Calculated properties

We ran TASK on ScY4N5 (I4/m) (on the lattice of ScIn4N5) and found that its calculated bandgap is 0.7 eV.
When Pd₃Co (P4/mmm) (+2% biaxial strain in the (001) plane) is calculated with MEAM (force field), the volume is 14 A^3/atom.